crystal	case	theory	remark	result
indium zinc oxide (amorphous, 1 In per 3 Zn)	Zn atom (bonded to 5 O; to 4 O without the defect; 2.58 Å from the defect) at interstitial H (charge -1; as a hydroxyl; nearest metals In at 2.4 Å, In at 2.5 Å, Zn at 2.6 Å, Zn at 2.8 Å and In at 3.0 Å)	HSE06 on r2SCAN geometries	such values missed their lab check; a learned potential made the glass; it may ionize in a larger cell; metals trap two of the electrons, and in HSE06 such forms are almost never as stable as charge +1	C_Q(⁶⁷Zn) -23.1 MHz
indium zinc oxide (amorphous, 2 In per 1 Zn)	Zn atom (bonded to 4 O; 3.90 Å from the defect) at an O vacancy (charge +2; the missing O was bonded to 2 In and 1 Zn; nearest metals In at 2.4 Å, Zn at 2.6 Å, In at 2.8 Å, In at 3.0 Å and In at 3.1 Å)	HSE06 on r2SCAN geometries	such values missed their lab check; a learned potential made the glass; the sign means little, as η is near 1	C_Q(⁶⁷Zn) -15.6 MHz
amorphous InGaZnO4	Zn atom (bonded to 4 O and 1 H; to 4 O without the defect; 2.01 Å from the defect) at an O vacancy holding one H (charge -1; as H on metal; the missing O was bonded to 1 Ga and 3 Zn; nearest metals Zn at 1.6 Å, Zn at 1.8 Å, Ga at 1.9 Å, Zn at 2.0 Å and In at 3.4 Å)	HSE06 on r2SCAN geometries	such values missed their lab check; a learned potential made the glass; metals trap two of the electrons, and in HSE06 such forms are almost never as stable as charge +1; the sign means little, as η is near 1	C_Q(⁶⁷Zn) -21.5 MHz
amorphous In-Ga-Zn oxide (In:Ga:Zn = 1:3:6)	Zn atom (bonded to 4 O; 3.74 Å from the defect) at interstitial H (charge +1; as a hydroxyl; nearest metals Ga at 2.4 Å, Ga at 2.5 Å, Zn at 2.8 Å, In at 3.4 Å and Zn at 3.5 Å)	r²SCAN	such values missed their lab check; a learned potential made the glass	C_Q(⁶⁷Zn) -18.8 MHz; η_Q 0.75
amorphous 2:3:1 indium-gallium-zinc oxide	Zn atom (bonded to 4 O at 1.86 to 2.05 Å), melt-quench model no. 5, without defects	r²SCAN	such values missed their lab check; a learned potential made the glass	C_Q(⁶⁷Zn) 26.5 MHz; η_Q 0.67
gallium zinc oxide (amorphous, 1 Ga per 5 Zn)	Zn atom (bonded to 4 O; 2.12 Å from the defect) at an O vacancy (charge +2; the missing O was bonded to 4 Zn; nearest metals Zn at 2.1 Å, Zn at 2.4 Å, Zn at 2.5 Å, Zn at 2.5 Å and Zn at 3.0 Å)	r²SCAN	such values missed their lab check; a learned potential made the glass	C_Q(⁶⁷Zn) -20.5 MHz; η_Q 0.68
indium zinc oxide (amorphous, 1 In per 5 Zn)	Zn atom (bonded to 4 O at 1.93 to 2.03 Å), melt-quench model no. 3, without defects	HSE06 on r2SCAN geometries	such values missed their lab check; a learned potential made the glass	C_Q(⁶⁷Zn) 15.0 MHz
amorphous Ga-Zn oxide (Ga:Zn = 1:2)	Zn atom (bonded to 4 O; 3.62 Å from the defect) at an O vacancy (charge +2; the missing O was bonded to 3 Zn; nearest metals Zn at 2.1 Å, Zn at 2.7 Å, Zn at 2.7 Å, Ga at 3.2 Å and Zn at 3.3 Å)	HSE06 on r2SCAN geometries	such values missed their lab check; a learned potential made the glass; includes a lasting rearrangement of the glass	C_Q(⁶⁷Zn) 25.4 MHz
amorphous 2:1:3 indium-gallium-zinc oxide	Zn atom (bonded to 4 O at 1.89 to 2.16 Å), melt-quench model no. 6, without defects	r²SCAN	such values missed their lab check; a learned potential made the glass	C_Q(⁶⁷Zn) 27.7 MHz; η_Q 0.79
amorphous 2:1:2 indium-gallium-zinc oxide	Zn atom (bonded to 4 O; 2.45 Å from the defect) at an O vacancy (charge +2; the missing O was bonded to 1 In and 3 Zn; nearest metals Zn at 1.9 Å, Zn at 2.4 Å, Zn at 2.4 Å, In at 2.6 Å and Zn at 3.1 Å)	LAK on r2SCAN geometries	such values missed their lab check; a learned potential made the glass	C_Q(⁶⁷Zn) -20.1 MHz
indium zinc oxide (amorphous, 1 In per 2 Zn)	Zn atom (bonded to 3 O and 1 H; to 4 O without the defect; 1.83 Å from the defect) at an O vacancy holding one H (charge +1; as H on metal; the missing O was bonded to 4 Zn; nearest metals Zn at 1.9 Å, Zn at 1.9 Å, Zn at 2.4 Å, Zn at 3.1 Å and Zn at 3.2 Å)	HSE06 on r2SCAN geometries	such values missed their lab check; a learned potential made the glass	C_Q(⁶⁷Zn) -25.8 MHz
amorphous 1:3:2 indium-gallium-zinc oxide	Zn atom (bonded to 5 O; 3.44 Å from the defect) at an O vacancy holding one H (charge -1; as H on metal; the missing O was bonded to 2 Ga and 1 Zn; nearest metals Ga at 1.6 Å, Zn at 1.7 Å, Ga at 1.9 Å, Ga at 2.9 Å and Zn at 3.4 Å)	r²SCAN	such values missed their lab check; a learned potential made the glass; it may ionize in a larger cell; metals trap two of the electrons, and in HSE06 such forms are almost never as stable as charge +1	C_Q(⁶⁷Zn) -18.1 MHz; η_Q 0.44
gallium zinc oxide (amorphous, 1 Ga per 1 Zn)	Zn atom (bonded to 4 O; 3.70 Å from the defect) at interstitial H (charge -1; as H on metal; nearest metals Zn at 1.6 Å, Zn at 2.0 Å, Zn at 3.2 Å, Ga at 3.2 Å and Zn at 3.5 Å)	r²SCAN	such values missed their lab check; a learned potential made the glass; usually not the lowest form at this charge	C_Q(⁶⁷Zn) 19.4 MHz; η_Q 0.43
gallium zinc oxide (amorphous, 2 Ga per 1 Zn)	Zn atom (bonded to 4 O; 3.70 Å from the defect) at an O vacancy (charge +2; the missing O was bonded to 2 Ga and 1 Zn; nearest metals Ga at 2.0 Å, Ga at 2.4 Å, Zn at 2.9 Å, Ga at 3.0 Å and Zn at 3.7 Å)	LAK on r2SCAN geometries	such values missed their lab check; a learned potential made the glass; includes a lasting rearrangement of the glass	C_Q(⁶⁷Zn) 23.8 MHz
gallium zinc oxide (amorphous, 5 Ga per 1 Zn)	Zn atom (bonded to 4 O at 1.94 to 2.00 Å), melt-quench model no. 7, without defects	r²SCAN	such values missed their lab check; a learned potential made the glass	C_Q(⁶⁷Zn) 15.6 MHz; η_Q 0.58
amorphous 2:1:1 indium-gallium-zinc oxide	Zn atom (bonded to 4 O; to 5 O without the defect; 2.30 Å from the defect) at an O vacancy with one H 2.9 Å away (charge -1; as H on metal; the missing O was bonded to 2 In, 1 Ga and 1 Zn; the metals nearest to the vacant site are Ga at 1.6 Å, In at 1.9 Å, Zn at 2.3 Å, In at 2.3 Å and Zn at 3.0 Å)	r²SCAN	such values missed their lab check; a learned potential made the glass; it may ionize in a larger cell; metals trap two of the electrons, and in HSE06 such forms are almost never as stable as charge +1	C_Q(⁶⁷Zn) -14.1 MHz; η_Q 0.04
indium zinc oxide (amorphous, 1 In per 1 Zn)	Zn atom (bonded to 4 O; 3.46 Å from the defect) at interstitial H (charge -1; as H on metal; nearest metals Zn at 1.7 Å, Zn at 1.7 Å, Zn at 2.1 Å, In at 3.4 Å and Zn at 3.5 Å)	HSE06 on r2SCAN geometries	such values missed their lab check; a learned potential made the glass; usually not the lowest form at this charge; includes a lasting rearrangement of the glass	C_Q(⁶⁷Zn) 26.8 MHz
amorphous 1:1:2 indium-gallium-zinc oxide	Zn atom (bonded to 4 O at 1.83 to 2.34 Å), melt-quench model no. 7, without defects	HSE06 on r2SCAN geometries	such values missed their lab check; a learned potential made the glass	C_Q(⁶⁷Zn) 42.9 MHz
amorphous In-Ga-Zn oxide (In:Ga:Zn = 1:4:1)	Zn atom (bonded to 5 O at 1.95 to 2.22 Å), defect-free, quenched sample 4	HSE06 on r2SCAN geometries	such values missed their lab check; a learned potential made the glass	C_Q(⁶⁷Zn) 21.2 MHz
amorphous 1:2:1 indium-gallium-zinc oxide	Zn atom (with a share of the trapped electrons; neighbours O at 2.00, 2.06 and 2.16 Å; nearest metal Zn at 2.53 Å; 6.23 Å from the defect) at interstitial H (charge -1; as a hydroxyl; nearest metals Ga at 2.5 Å, In at 2.7 Å, In at 3.0 Å, Ga at 3.1 Å and Zn at 3.1 Å)	HSE06 on r2SCAN geometries	such values missed their lab check; a learned potential made the glass; it may ionize in a larger cell; metals trap two of the electrons, and in HSE06 such forms are almost never as stable as charge +1	C_Q(⁶⁷Zn) 19.9 MHz; η_Q 0.87